Calculations on ordered Hg2NI0.5Cl0.5 (space group P6_3/mmc) with SOGGA yield a mixing energy relative to Hg2NCl and Hg2NI in the P63/mmc structure of -4.460 meV/atom. With HSE06, we obtain for ordered Hg2NI0.75Cl0.25 (space group P-3m1) (remark: doubtful: the cell and its end members may not have kept one structure) a mixing energy relative to Hg2NCl and Hg2NI in the P63/mmc structure of 1.849 meV/atom.